DFT results

Q: What does GGA-PBEsol give for W6AlGe (space group Pm-3) (remark: without LO-TO splitting)?
A: The highest Γ-point phonon frequency is 349 cm-1.

Task: estimate the r²SCAN result for ScAu5 (space group F-43m).
Answer: lowest Γ-point phonon frequency excluding acoustic modes (imaginary reported as negative) -40.70 cm-1